r2SCAN predicts that an H-occupied O vacancy in amorphous In-Mg oxide with In:Mg = 5:1 (6 sampled electron trap sites, E_F at the CBM) (remark: a learned potential made the glass; not checked against measurements) has a sites stable in the +1 charge state, as a share of all sites of 100 %.
HISS predicts that interstitial H in amorphous In-W oxide (In:W = 14:1) (18 sampled sites that can trap electrons, Fermi level at the conduction band minimum) (remark: a learned potential made the glass; not checked against measurements; single trapped electrons weren't searched, and may be lower in hybrids) has a sites stable in the +1 charge state, as a share of all sites of 100 %.
r2SCAN predicts that H at an interstitial site in amorphous In-Sn oxide (In:Sn = 1:1 at. ratio) (12 sampled electron trap sites, E_F at the CBM) (remark: a learned potential made the glass; not checked against measurements) has a sites stable in the +1 charge state, as a share of all sites of 100 %.